PBEsol predicts that Hf₇TaN₄ in P3m1, no. 156 has an E_form of -1.3 eV/atom.

LAK gives Al₁₂NiCo in P-1, no. 2 (+2.4% [001] uniaxial strain, lateral dimensions fixed) a N(E) within ~0.4 eV of EF of 0.374 states/eV per atom.